Computed values

With r²SCAN, we obtain for a Pb<sub>Bi</sub> center in wittichenite (BiCu<sub>3</sub>S<sub>3</sub>) (1 in 4) a calculated max. energy gap near E<sub>F</sub> of 0.892 eV and a calculated highest occupied to lowest unoccupied eigenvalue gap of 0.000 eV. As measured, undoped BiCu3S3 (P212121) has an optical gap of 1.4 eV (direct forbidden Tauc fit, optical absorption).